DFT-LDA run on ZrPtSn [F-43m] finished: hole eff. mass (directional harmonic avg.) = 0.442 m_e
DFT-LDA run on RbKH4N2 [Pm] finished: hole eff. mass (directional harmonic avg.) = 1.417 m_e
DFT-LDA run on Zn3PbO4 [R3m] finished: hole eff. mass (directional harmonic avg.) = 0.564 m_e
GGA-PBE run on rhombohedral BaSr2P2O8 [R-3m], biaxially strained by +4.5% in the (0001) plane finished: hole eff. mass (directional harmonic avg.) = 2.250 m_e, strain energy = 22.19 meV atom⁻¹, half-trace of the in-plane stress tensor (compression negative) = 5.524 GPa
GGA-PBEsol run on orthorhombic Pb2ZrHfO6 [Amm2] finished: hole eff. mass (directional harmonic avg.) = 0.573 m_e
GGA-PBE run on orthorhombic Mg2CrMoO8 [Amm2] finished: hole eff. mass (directional harmonic avg.) = 2.500 m_e
DFT-LDA run on rhombohedral InGaSe2 [R3m] (remark: doubtful: the gap is so narrow that the bands may be inverted) finished: hole eff. mass (directional harmonic avg.) = 0.086 m_e
DFT-LDA run on trigonal SbB2N3 [P-3m1] finished: hole eff. mass (directional harmonic avg.) = 0.581 m_e
revPBE run on orthorhombic K2AgSbS4 [Fddd] finished: hole eff. mass (directional harmonic avg.) = 1.818 m_e
DFT-LDA run on SnSi2Ge3 [I-4m2] (remark: doubtful: the gap is so narrow that the bands may be inverted) finished: hole eff. mass (directional harmonic avg.) = 0.079 m_e
GGA-PBEsol run on GeSe (germanium monoselenide), sheet finished: hole eff. mass (directional harmonic avg.) = 0.115 m_e
GGA-PBE run on vacancy-ordered double perovskite cesium hexachlorostannate(IV) [Fm-3m] (remark: doubtful) finished: hole eff. mass (directional harmonic avg.) = 2.208 m_e
revPBE+D3(BJ) run on In3GaSe2S2 [P3m1] finished: hole eff. mass (directional harmonic avg.) = 0.260 m_e
SCAN run on hexagonal AlBNAs [P-6m2] (remark: doubtful) finished: hole eff. mass (directional harmonic avg.) = 0.243 m_e
PBE+U run on BeZnS2 [R3m], +2% biaxial strain in the (0001) plane finished: hole eff. mass (directional harmonic avg.) = 0.497 m_e, strain energy = 6.554 meV atom⁻¹, half-trace of the in-plane stress tensor (compression negative) = 3.123 GPa
GGA-PBEsol run on beta-quartz silicon dioxide, biaxially strained by -0.75% in the (10-10) plane (remark: doubtful) finished: hole eff. mass (directional harmonic avg.) = 2.441 m_e